BiSnF₇ (space group #14); r2SCAN; ⟨q_Bader⟩(Bi): 2.37 e; ⟨q_Bader⟩(Sn): 2.87 e; ⟨q_Bader⟩(F): -0.75 e
RbBaCl₃ (space group #161); r2SCAN+rVV10; enthalpy of formation: -2.6 eV per atom
Y3Ga2Al (space group Pnma); r2SCAN; Y 4d PDOS at EF (states/eV/Y atom): 0.76; Ga 4s PDOS at EF (states/eV/Ga atom): 0.010; Ga 4p PDOS at EF (states/eV/Ga atom): 0.28; Al 3p PDOS at EF (states/eV/Al atom): 0.27
Ti3Ru4In (space group R-3m); r2SCAN; average volume of titanium atoms by Bader partitioning: 9.2 Å^3; average volume of ruthenium atoms by Bader partitioning: 19.1 Å^3; average volume of indium atoms by Bader partitioning: 15.0 Å^3
BaS₂F₁₀ (space group #15); HSE06; calculated Eg^dir: 6.39 eV; calculated SOC-corrected band gap: 6.39 eV
YCuTe₂ (space group #156); r2SCAN+rVV10; average volume per atom: 28 A^3/atom
CsGa₂Bi₂ (space group #139); r2SCAN+rVV10; EFG tensor eigenvalue Vzz for Cs: -1.96 ×10²¹ V/m²; (Vxx − Vyy)/Vzz at the Cs site: 0.00; Cs quadrupolar coupling magnitude: 0.162 MHz; max. NQR freq. (Cs): 0.035 MHz; EFG tensor eigenvalue Vzz for Ga: -2.07 ×10²¹ V/m²; (Vxx − Vyy)/Vzz at the Ga site: 0.00
ordered Sr₀.₅Ca₀.₅Au (space group #123); r2SCAN; g(EF): 0.66 per eV per atom